Crystal & Space group & Case & Functional & Remark & Result \\
\hline
PtNiGe & #6 & -2% axial strain in the [001] direction & SevenNet-0 (machine-learned potential) & - & elastic strain energy 0.649 meV atom⁻¹; longitudinal stress in uniaxial tension (+) or compression (−) -0.628 GPa \\
hafnium(IV) silicate & #216 & -0.75% (001) biaxial strain & PET-MAD-S 1.6 (machine-learned potential) & - & elastic strain energy 0.531 meV atom⁻¹; mean in-plane stress σ$_{∥}$ (positive = tensile) -0.505 GPa \\
Lu$_{2}$CoIn$_{3}$ & #194 & +1.2% axial strain in the [0001] direction & MACE-MPA-0 (machine-learned potential) & - & elastic strain energy 1.220 meV atom⁻¹; longitudinal stress in uniaxial tension (+) or compression (−) 1.510 GPa \\
Cs2Sn4Cl5Br5 & Cm & +1.2% uniaxial strain along [100] & PBE & - & elastic strain energy 0.030 meV atom⁻¹; longitudinal stress in uniaxial tension (+) or compression (−) 0.135 GPa \\
α-titanium & - & +1.6% (0001) biaxial strain & PET-MAD-S 1.6 (machine-learned potential) & - & elastic strain energy 5.707 meV atom⁻¹; mean in-plane stress σ$_{∥}$ (positive = tensile) 3.246 GPa \\
CuAu-ordered InGaP2 & P-4m2 & +3% biaxial strain in the (001) plane, other dimensions held & PBE & - & elastic strain energy 17.77 meV atom⁻¹; mean in-plane stress σ$_{∥}$ (positive = tensile) 3.883 GPa \\
Ti3AlN & Pm-3m & +3% uniaxial strain along [110] & SevenNet-l3i5 (machine-learned potential) & - & elastic strain energy 6.434 meV atom⁻¹; longitudinal stress in uniaxial tension (+) or compression (−) 4.786 GPa \\
SnGeSi & #44 & +3% axial strain in the [100] direction & r2SCAN & - & elastic strain energy 7.347 meV atom⁻¹; longitudinal stress in uniaxial tension (+) or compression (−) 3.066 GPa \\
Li$_{2}$Co$_{3}$NbO$_{8}$ & #166 & -1% axial strain in the [1$\bar{1}$00] direction & PET-MAD-S 1.6+D3(BJ) (machine-learned potential) & - & elastic strain energy 0.566 meV atom⁻¹; longitudinal stress in uniaxial tension (+) or compression (−) -1.940 GPa \\
PtCoO$_{2}$ & #166 & -1.5% axial strain in the [11$\bar{2}$0] direction & PBEsol & doubtful & elastic strain energy 2.176 meV atom⁻¹ \\
Sb$_{4}$SeTe$_{5}$ & #12 & -1.5% axial strain in the [100] direction & LDA & - & elastic strain energy 0.899 meV atom⁻¹; longitudinal stress in uniaxial tension (+) or compression (−) -0.629 GPa \\
Al4P2BiSb & Pmm2 & -2.4% uniaxial strain along [010] & MACE-MPA-0 (machine-learned potential) & - & elastic strain energy 3.100 meV atom⁻¹; longitudinal stress in uniaxial tension (+) or compression (−) -1.608 GPa \\
TaWMo$_{2}$P$_{4}$ & #38 & under biaxial strain of +2% in the (001) plane, other dimensions fixed & PET-OMat-S (machine-learned potential) & - & elastic strain energy 19.53 meV atom⁻¹; mean in-plane stress σ$_{∥}$ (positive = tensile) 9.907 GPa \\
Ti$_{6}$CN$_{5}$ & #10 & +3% strain along [010], no Poisson relaxation & GFN1-xTB (tight binding) & - & elastic strain energy 10.56 meV atom⁻¹; longitudinal stress in uniaxial tension (+) or compression (−) 10.27 GPa \\
Cs$_{3}$RbCl$_{4}$ & #65 & +1% (001) biaxial strain & PBE & - & elastic strain energy 0.619 meV atom⁻¹; mean in-plane stress σ$_{∥}$ (positive = tensile) 0.364 GPa \\
CoNiSi$_{4}$ & #166 & +3% (0001) biaxial strain & CHGNet 0.3.0 (machine-learned potential) & - & elastic strain energy 10.94 meV atom⁻¹; mean in-plane stress σ$_{∥}$ (positive = tensile) 3.636 GPa \\
GeSi$_{3}$ & #8 & +2% axial strain in the [001] direction & MACE-MPA-0 (machine-learned potential) & - & elastic strain energy 2.518 meV atom⁻¹; longitudinal stress in uniaxial tension (+) or compression (−) 1.813 GPa \\
diarsenic triselenide & - & 2D slab, +1.2% uniaxial strain along the shortest lattice vector & PBEsol & - & elastic strain energy 0.881 meV atom⁻¹; uniaxial stress as force per unit width (positive for tension) 0.715 N/m \\
Li$_{2}$AgHF$_{2}$ & #164 & -3% (0001) biaxial strain & PET-MAD-S 1.6 (machine-learned potential) & - & elastic strain energy 8.042 meV atom⁻¹; mean in-plane stress σ$_{∥}$ (positive = tensile) -4.611 GPa \\
HfPtS$_{2}$Se$_{2}$ & #156 & +2% axial strain in the [1$\bar{1}$00] direction & PBE+D3(BJ) & - & elastic strain energy 3.369 meV atom⁻¹; longitudinal stress in uniaxial tension (+) or compression (−) 2.540 GPa \\
BiSbS$_{3}$ & - & 2D slab, uniaxial ΔL/L$_{0}$ = +0.75% along the in-plane direction orthogonal to a shortest lattice vector & PBE & - & elastic strain energy 0.328 meV atom⁻¹; uniaxial stress as force per unit width (positive for tension) 0.521 N/m \\
Sn$_{3}$Si$_{5}$ & #35 & +2% axial strain in the [100] direction & GFN1-xTB (tight binding) & - & elastic strain energy 3.569 meV atom⁻¹; longitudinal stress in uniaxial tension (+) or compression (−) 2.411 GPa \\
HfZrGe$_{2}$O$_{8}$ & #3 & -0.5% (100) biaxial strain & r2SCAN & - & elastic strain energy 0.519 meV atom⁻¹; mean in-plane stress σ$_{∥}$ (positive = tensile) -1.157 GPa \\
Si3As3N & P63/m & +3% biaxial strain in the (0001) plane, other dimensions held & PBEsol & - & elastic strain energy 17.67 meV atom⁻¹; mean in-plane stress σ$_{∥}$ (positive = tensile) 4.491 GPa \\